Computed values

Q: What does EAM (force field) give for monoclinic W₂Mo₂Co (space group Cm, No. 8)?
A: The shear modulus (Hill average) is 105.9 GPa, the Young's modulus (Hill average) is 277.0 GPa, the Poisson's ratio (Hill average) is 0.308, the longitudinal speed of sound in a polycrystal is 5.322 km/s, the transverse speed of sound in a polycrystal is 2.805 km/s and the elastic Debye temperature is 376.4 K.

Q: What does PET-OMat-S (machine-learned potential) give for tetragonal Hf₂Zr₂PtAu₃ (space group I4mm, No. 107)?
A: The shear modulus (Hill average) is 61.56 GPa, the Young's modulus (Hill average) is 160.1 GPa, the highest zone-centre vibration of the computed cell is 189.1 cm⁻¹, the energy of mixing from HfZrAu2 and HfZrPt2 in the P4mm structure is 11.61 meV/atom, the Poisson's ratio (Hill average) is 0.300 and the longitudinal speed of sound in a polycrystal is 3.915 km/s.